First-principles data

amorphous MoO3 with 4.1 OH per nm² (a model of molybdenum's native oxide), carrying the product of O-H* + Mo(NMe2)4 → O-Mo(NMe2)3* + HNMe2, H2 adsorbed, 1.46 nm² cell
functional: optB88-vdW//r²SCAN+rVV10
remark: not checked against measurements; includes a rearrangement of the surface; its electronic state is in doubt; one patch of a glass that a learned potential made; the precursor's own reaction is doubtful
molecular adsorption energy (negative if bound): -0.16 eV

clean W(110) surface, reaction [C6H6N]* + HfCl4 → Cl* + [C6H6N]HfCl3* at a full inhibitor layer of aniline (bound by aniline → C6H6N* + ½ H2; 2.7 per nm²), 1.48 nm² cell
functional: optB88-vdW//r²SCAN+rVV10
remark: not checked against measurements; from a constrained structure, not a true saddle
transition-state energy (relative to the separated reactants): -0.62 eV

clean Ru(0001) surface, bis(cyclopentadienyl)dimethylhafnium adsorbed on a full inhibitor layer of acetic acid (bound by AcOH → C2H3O2* + ½ H2; 7.6 per nm²), 1.57 nm² cell
functional: optB88-vdW//r²SCAN+rVV10
remark: not checked against measurements
molecular adsorption energy (negative if bound): -0.62 eV

amorphous Al2O3 surface with an OH density of 7.2 nm⁻², reaction C8H11O3Si* + H* → C8H12O3Si at a full inhibitor layer of trimethoxy(phenyl)silane (bound by SiPh(OMe)3 + H* → SiC8H11O2* + CH4O; 1.8 per nm²), 1.11 nm² cell
functional: transition-state theory on optB88-vdW//r²SCAN+rVV10
remark: r2SCAN+rVV10 missed its lab check on layers' densities and losses; one patch of a glass that a learned potential made; the slab has a lower form
log10 of the net rate per site in s⁻¹, ignoring competing reactions (150 °C): -3.9
log10 of the net rate per site in s⁻¹, ignoring competing reactions (250 °C): 0.8
log10 of the net rate per site in s⁻¹, ignoring competing reactions (350 °C): 4.0
log10 of the net rate per site in s⁻¹, ignoring competing reactions (450 °C): 6.3

amorphous HfO2 surface with an OH density of 6.7 nm⁻², reaction O-H* + ZrCl4 → O-ZrCl3* + HCl at a full inhibitor layer of aniline (bound by aniline + OH* → C6H6N* + H2O; 4.2 per nm²), less one molecule per cell,, 1.19 nm² cell
functional: HSE06-D3(BJ)//r²SCAN+rVV10
remark: not checked against measurements; one patch of a glass that a learned potential made
transition-state energy (relative to the separated reactants): -0.65 eV
activation barrier (from the adsorbed state): 1.30 eV
shift of the transition-state energy by the inhibitor (inhibited less uninhibited surface, each at its best site): 1.21 eV
reaction energy (from the separated reactants to the adsorbed products): -0.91 eV
reaction energy (from the separated reactants to the separated products): -1.20 eV

(0001) face of 4H-SiC with a single hydrogen atom on every outermost silicon, reaction Ru(tmm)(CO)3 → Ru(tmm)(CO)2* + CO (Ru(tmm)(CO)3 = tricarbonyl(trimethylenemethane)ruthenium), 0.98 nm² cell, gas at 10 Pa
functional: transition-state theory on optB88-vdW//r²SCAN+rVV10
remark: not checked against measurements; on the hexagonally stacked one of this polytype's two terraces
Arrhenius activation energy of desorption of the gaseous product (250 °C): 0.11 eV
log10 of the rate constant of desorption of the gaseous product in s⁻¹ (250 °C): 12.2

clean Pt(111) surface, reaction MoCl5 → MoCl4* + Cl* at a full inhibitor layer of pyridine (bound by pyridine → C5H4N* + ½ H2; 4.2 per nm²), 1.67 nm² cell, gas at 10 Pa
functional: transition-state theory on r²SCAN+rVV10
remark: not checked against measurements; a product has no bond to the surface, and might desorb; each molecule is taken to wait as the bound ion; the adsorbed precursor is ionized, so this holds only at about one per cell; the product can fall back, so it assumes a further step that takes 1 s; with estimated vibrations
log10 of the net rate per site in s⁻¹, ignoring competing reactions (250 °C): -8.3
log10 of the net rate per site in s⁻¹, ignoring competing reactions (400 °C): -6.6
log10 of the net rate per site in s⁻¹, ignoring competing reactions (550 °C): -5.6

amorphous TiO2 with 4.1 OH per nm², carrying the product of O-H* + Ru(chd)(CO)3 → O-Ru(CO)3(chd·H)*, reaction Ru(CO)3(chd·H)* + H2 → RuH(CO)3* + chd·H2, 1.46 nm² cell, gas at 10 Pa
functional: transition-state theory on HSE06-D3(BJ)//r²SCAN+rVV10
remark: not checked against measurements; one patch of a glass that a learned potential made
log10 of the net rate per site in s⁻¹, ignoring competing reactions (150 °C): -7.0
log10 of the net rate per site in s⁻¹, ignoring competing reactions (250 °C): -5.0
log10 of the net rate per site in s⁻¹, ignoring competing reactions (350 °C): -3.7
log10 of the net rate per site in s⁻¹, ignoring competing reactions (450 °C): -2.7